CoIr [I4$_{1}$/amd]
functional: DFT-r2SCAN
absorption of a small sphere in water (400 to 700 nm): 7.5 μm²/μm³
absorption of a small sphere in water (700 to 1350 nm): 3.2 μm²/μm³

LaRuAl [Pnma]
functional: DFT-r2SCAN
absorption of a small sphere in water (400 to 700 nm): 13 μm²/μm³
absorption of a small sphere in water (700 to 1350 nm): 3.9 μm²/μm³

V$_{13}$Rh$_{3}$ [Amm2]
functional: DFT-r2SCAN
absorption of a small sphere in water (400 to 700 nm): 9.9 μm²/μm³
absorption of a small sphere in water (700 to 1350 nm): 3.2 μm²/μm³

Ni$_{2}$PtSn [P4/mmm]
functional: DFT-r2SCAN
absorption of a small sphere in water (400 to 700 nm): 16 μm²/μm³
absorption of a small sphere in water (700 to 1350 nm): 2.5 μm²/μm³

La$_{2}$Rh$_{2}$Cd [P4/mbm]
functional: DFT-r2SCAN
absorption of a small sphere in water (400 to 700 nm): 16 μm²/μm³
absorption of a small sphere in water (700 to 1350 nm): 4.5 μm²/μm³

HoPt$_{4}$In [F$\bar{4}$3m]
functional: DFT-r2SCAN
absorption of a small sphere in water (400 to 700 nm): 12 μm²/μm³
absorption of a small sphere in water (700 to 1350 nm): 4.6 μm²/μm³

MgPt$_{6}$Al$_{8}$ [R$\bar{3}$]
functional: DFT-r2SCAN
absorption of a small sphere in water (400 to 700 nm): 18 μm²/μm³
absorption of a small sphere in water (700 to 1350 nm): 8.4 μm²/μm³

ScPtIn$_{2}$ [Cmcm]
functional: DFT-r2SCAN
absorption of a small sphere in water (400 to 700 nm): 15 μm²/μm³
absorption of a small sphere in water (700 to 1350 nm): 4.8 μm²/μm³

Mg$_{3}$Ag$_{2}$Al [P4/mmm]
functional: DFT-r2SCAN
absorption of a small sphere in water (400 to 700 nm): 8.1 μm²/μm³
absorption of a small sphere in water (700 to 1350 nm): 2.2 μm²/μm³

Sc$_{2}$Mg$_{2}$Ti [I4/mmm]
functional: DFT-r2SCAN
absorption of a small sphere in water (400 to 700 nm): 17 μm²/μm³
absorption of a small sphere in water (700 to 1350 nm): 4.2 μm²/μm³

La$_{4}$Ni$_{2}$Al$_{5}$ [P2/m]
functional: DFT-r2SCAN
absorption of a small sphere in water (400 to 700 nm): 18 μm²/μm³
absorption of a small sphere in water (700 to 1350 nm): 5.2 μm²/μm³

MgPt$_{6}$Al$_{5}$ [C2/m]
functional: DFT-r2SCAN
absorption of a small sphere in water (400 to 700 nm): 20 μm²/μm³
absorption of a small sphere in water (700 to 1350 nm): 5.9 μm²/μm³

AgMn$_{4}$S$_{8}$ [F$\bar{4}$3m]
functional: DFT-r2SCAN
absorption of a small sphere in water (400 to 700 nm): 15 μm²/μm³
absorption of a small sphere in water (700 to 1350 nm): 6.1 μm²/μm³

La$_{2}$WC$_{2}$ [P4$_{2}$/mnm]
functional: DFT-r2SCAN
absorption of a small sphere in water (400 to 700 nm): 16 μm²/μm³
absorption of a small sphere in water (700 to 1350 nm): 5.4 μm²/μm³

Y$_{3}$IrPd$_{2}$Sn$_{3}$ [P$\bar{6}$2m]
functional: DFT-r2SCAN
absorption of a small sphere in water (400 to 700 nm): 12 μm²/μm³
absorption of a small sphere in water (700 to 1350 nm): 4.4 μm²/μm³

TiNi$_{9}$Si$_{2}$ [P4/mmm]
functional: DFT-r2SCAN
absorption of a small sphere in water (400 to 700 nm): 13 μm²/μm³
absorption of a small sphere in water (700 to 1350 nm): 2.5 μm²/μm³

Ba$_{3}$Cu$_{2}$Si$_{4}$ [C2/m]
functional: DFT-r2SCAN
absorption of a small sphere in water (400 to 700 nm): 15 μm²/μm³
absorption of a small sphere in water (700 to 1350 nm): 7.8 μm²/μm³

LaMgCuIn [F-43m]
functional: DFT-r2SCAN
absorption of a small sphere in water (400 to 700 nm): 16 μm²/μm³
absorption of a small sphere in water (700 to 1350 nm): 4.6 μm²/μm³

Ba$_{2}$Pd$_{6}$CuP [R$\bar{3}$m]
functional: DFT-r2SCAN
absorption of a small sphere in water (400 to 700 nm): 20 μm²/μm³
absorption of a small sphere in water (700 to 1350 nm): 5.6 μm²/μm³

Ti$_{3}$MnRu$_{2}$Al$_{3}$ [P$\bar{6}$2m]
functional: DFT-r2SCAN
absorption of a small sphere in water (400 to 700 nm): 8.3 μm²/μm³
absorption of a small sphere in water (700 to 1350 nm): 3.5 μm²/μm³

LaPdAgSn2 [I-4m2]
functional: DFT-r2SCAN
absorption of a small sphere in water (400 to 700 nm): 20 μm²/μm³
absorption of a small sphere in water (700 to 1350 nm): 8.2 μm²/μm³

VP$_{2}$ (vanadium diphosphide) [C2/m]
functional: DFT-r2SCAN
absorption of a small sphere in water (400 to 700 nm): 6.3 μm²/μm³
absorption of a small sphere in water (700 to 1350 nm): 2.9 μm²/μm³

Hf$_{2}$MnZn [P4/mmm]
functional: DFT-r2SCAN
absorption of a small sphere in water (400 to 700 nm): 9.6 μm²/μm³
absorption of a small sphere in water (700 to 1350 nm): 4.7 μm²/μm³

Ca$_{2}$IrPtGe$_{4}$ [Amm2]
functional: DFT-r2SCAN
absorption of a small sphere in water (400 to 700 nm): 18 μm²/μm³
absorption of a small sphere in water (700 to 1350 nm): 8.7 μm²/μm³

Ti$_{4}$Rh$_{3}$Ir [P4/mmm]
functional: DFT-r2SCAN
absorption of a small sphere in water (400 to 700 nm): 10 μm²/μm³
absorption of a small sphere in water (700 to 1350 nm): 5.3 μm²/μm³

Ca$_{3}$Ag$_{5}$ [P$\bar{6}$2m]
functional: DFT-r2SCAN
absorption of a small sphere in water (400 to 700 nm): 37 μm²/μm³
absorption of a small sphere in water (700 to 1350 nm): 5.2 μm²/μm³

CaAg$_{10}$Zn$_{2}$ [Fmmm]
functional: DFT-r2SCAN
absorption of a small sphere in water (400 to 700 nm): 24 μm²/μm³
absorption of a small sphere in water (700 to 1350 nm): 1.8 μm²/μm³

LaCuGaAl [R3m]
functional: DFT-r2SCAN
absorption of a small sphere in water (400 to 700 nm): 16 μm²/μm³
absorption of a small sphere in water (700 to 1350 nm): 8.0 μm²/μm³

Ag$_{6}$Al [C2/m]
functional: DFT-r2SCAN
absorption of a small sphere in water (400 to 700 nm): 32 μm²/μm³
absorption of a small sphere in water (700 to 1350 nm): 0.95 μm²/μm³

Ag$_{4}$Se$_{2}$S [C2/m]
functional: DFT-r2SCAN
absorption of a small sphere in water (400 to 700 nm): 9.5 μm²/μm³
absorption of a small sphere in water (700 to 1350 nm): 4.8 μm²/μm³

YAgCuTe$_{3}$ [P2$_{1}$/m]
functional: r²SCAN+rVV10
absorption of a small sphere in water (400 to 700 nm): 8.6 μm²/μm³
absorption of a small sphere in water (700 to 1350 nm): 7.4 μm²/μm³

La6NiGa2 [P-62m]
functional: DFT-r2SCAN
absorption of a small sphere in water (400 to 700 nm): 17 μm²/μm³
absorption of a small sphere in water (700 to 1350 nm): 3.9 μm²/μm³